DFT results

According to ωB97M-V//ωB97X-D3(BJ), the O-loss channel forming SiI⁻ in DEA to gaseous SiOI (remark: not checked against measurements) has a thermochemical reaction threshold ΔE(0 K) of 4.20 eV.

At the B2GP-PLYP-D3(BJ)//ωB97X-D3(BJ) level, the gas-phase dissociative electron attachment e⁻ + W(tBu)F5 → W(tBu)F4 + F⁻ (remark: not checked against measurements) shows a thermochemical reaction threshold ΔE(0 K) of 0.89 eV.

According to CCSD(T)//ωB97X-D3(BJ), the gas-phase ion-pair formation e⁻ + RhI(CO)3 → RhI(CO)2⁻ + CO⁺ + e⁻ (remark: not checked against measurements) has a thermochemical reaction threshold ΔE(0 K) of 12.99 eV.

At the ωB97M-V//ωB97X-D3(BJ) level, the gas-phase dissociative ionization e⁻ + WF5Cl → WF5⁺ + Cl + 2 e⁻ (remark: not checked against measurements) shows a thermochemical reaction threshold ΔE(0 K) of 12.29 eV.

At the r²SCAN-D4//ωB97X-D3(BJ) level, gas-phase CN⁺ formation via e⁻ + HC3N → C2H + CN⁺ + 2e⁻ (parent molecule: cyanoacetylene) shows a thermochemical reaction threshold ΔE(0 K) of 20.47 eV.

At the PBE0-D3(BJ)//ωB97X-D3(BJ) level, the gas-phase ion-pair formation e⁻ + As2 → As⁺ + As⁻ + e⁻ (parent molecule: diarsenic) (remark: not checked against measurements; an atom's spin-orbit lowering may be too small) shows a thermochemical reaction threshold ΔE(0 K) of 12.75 eV.

At the CCSD(T)//ωB97X-D3(BJ) level, the gas-phase ion-pair formation e⁻ + ZnClBr → ZnCl⁺ + Br⁻ + e⁻ (remark: not checked against measurements) shows a thermochemical reaction threshold ΔE(0 K) of 9.54 eV.

At the PBE0-D3(BJ)//ωB97X-D3(BJ) level, the gas-phase dissociative electron attachment e⁻ + HfCp2Me → HfCpMe⁻ + Cp (remark: not checked against measurements) shows a thermochemical reaction threshold ΔE(0 K) of 4.27 eV.

According to r²SCAN-D4//ωB97X-D3(BJ), the electron-induced loss of a singly charged bromine cation from gas-phase SbOBr3 leaving neutral SbOBr2 and 2 free electrons (remark: not checked against measurements) has a thermochemical reaction threshold ΔE(0 K) of 13.99 eV.

According to r²SCAN-D4//ωB97X-D3(BJ), the gas-phase dissociative electron attachment e⁻ + TeEtCl → TeCl + C2H5⁻ (remark: not checked against measurements) has a thermochemical reaction threshold ΔE(0 K) of 2.41 eV.

At the PBE0-D3(BJ)//ωB97X-D3(BJ) level, F⁻ production by DEA to gas-phase MoF2Cl2 with MoFCl2 as the neutral fragment (remark: not checked against measurements) shows a thermochemical reaction threshold ΔE(0 K) of 1.31 eV.

At the B2GP-PLYP-D3(BJ)//ωB97X-D3(BJ) level, the gas-phase dissociative ionization e⁻ + GeMe(NMe2) → Ge(NMe2)⁺ + CH3 + 2 e⁻ (remark: not checked against measurements) shows a thermochemical reaction threshold ΔE(0 K) of 9.04 eV.

According to B2GP-PLYP-D3(BJ)//ωB97X-D3(BJ), polar dissociation of Co2(CO)8(g) to Co(CO)4⁺ + Co(CO)4⁻ by electron collision (remark: not checked against measurements; a ground state's spin is unsure) has a thermochemical reaction threshold ΔE(0 K) of 5.46 eV.

At the B2GP-PLYP-D3(BJ)//ωB97X-D3(BJ) level, the fragmentation of gaseous CF3OCHF2 into CF3O and CHF2⁻ upon electron capture (parent molecule: difluoromethyl trifluoromethyl ether) (remark: not checked against measurements) shows a thermochemical reaction threshold ΔE(0 K) of 3.81 eV.

According to PBE0-D3(BJ)//ωB97X-D3(BJ), the gas-phase dissociative ionization e⁻ + InH2Br → InHBr + H⁺ + 2 e⁻ (remark: not checked against measurements) has a thermochemical reaction threshold ΔE(0 K) of 16.40 eV.

At the r²SCAN-D4//ωB97X-D3(BJ) level, the F⁻ + SnF3·py channel in gas-phase DEA to the pyridine adduct SnF4·py (py: pyridine) (remark: not checked against measurements) shows a thermochemical reaction threshold ΔE(0 K) of 1.49 eV.